Simulation summary

Compound  Case  Method  Remark  Mean Ge ECoN  Average Ge–ligand distance in the first coordination shell [Å]  Average Bader charge of Ge [e]  Mean change in the vectors of bonds distant from the dopant sites [Å]
M-phase (P21/c) Hf0.5Zr0.5O2 (-111) film with 6 layers of metal ions and vacuum on both sides  Hf and Zr in alternate planes, with 2 H2O taken up on each face, doped with 1 Ge for Hf per 44 Å² cell, dopants in the outermost cation layer at the face with the higher vacuum level before doping  r2SCAN+rVV10  not checked against measurements; includes a lasting rearrangement of the host  4.9  1.841  2.50  0.02